Calculated properties

With r2SCAN+rVV10, we obtain for N,N'-di-tert-butylacetamidine adsorbed on α-cristobalite SiO2(101) with 4.9 single silanols per nm² (coverage 0.61 per nm², intact) a shortest O-H···N hydrogen bond length, from surface H to acceptor N of 1.56 Å, a largest change in C-N bond length on adsorption of 0.031 Å, a largest change in d(C–C) from the free to the adsorbed molecule of -0.018 Å and a largest change in C-H bond length on adsorption of -0.012 Å.
Calculations on SiMe3(NHSiMe3) adsorbed on Si(100)-(2×1), with one NH2 and one H on each dimer, and every NH2 on the same side of the row (coverage 0.85 per nm², intact) with r2SCAN+rVV10 yield a shortest hydrogen bond donated by surface N-H groups, H···N distance of 2.15 Å and a largest change in N-H bond length on adsorption of 0.011 Å.
With r2SCAN+rVV10, we obtain for H2O2 adsorbed on amorphous Al2O3 with 7.2 OH per nm² (coverage 0.90 per nm², intact) (remark: one small patch, and a learned potential made the glass; the surface is metastable, as it has a lower form) a shortest hydrogen bond (O-H···O), adsorbate H to acceptor of 1.63 Å, a largest change in O-H bond length on adsorption of 0.042 Å and a largest change in d(O–O) from the free to the adsorbed molecule of 0.008 Å.
With r2SCAN+rVV10, we obtain for trimethyl(pyrrolidino)silane adsorbed on β-Si3N4(0001) with 6.0 NH2 and 6.0 NH per nm² (undissociated, 0.67 molecules/nm²) a shortest hydrogen bond donated by surface N-H groups, H···N distance of 2.16 Å.
With r2SCAN+rVV10, we obtain for SiPh(OMe)3 adsorbed on TiN(111), with a full layer of O in the places of the next N, and H on one O in three (undissociated, 0.62 molecules/nm²) (remark: an idealized termination) a shortest hydrogen bond donated by surface O-H groups, H···O distance of 1.76 Å, a largest change in C-O bond length on adsorption of 0.018 Å and a largest change in Si-O bond length on adsorption of 0.014 Å.